DFT results

compound, system, method, binding energy (positive if they attract) (Nb_Hf(+1) + Sn_Hf(0) → Nb_Hf–Sn_Hf(+1)) [eV], binding energy (positive if they attract) (Nb_Hf(0) + Sn_Hf(0) → Nb_Hf–Sn_Hf(0)) [eV], binding energy (positive if they attract) (Nb_Hf(0) + Sn_Hf(-2) → Nb_Hf–Sn_Hf(-2)) [eV], binding energy (positive if they attract) (Nb_Hf(-1) + Sn_Hf(-2) → Nb_Hf–Sn_Hf(-3)) [eV]
m-HfO2, (Sn_Hf–Nb_Hf) defect complex, HSE06, 0.11, 0.08, 0.18, -0.27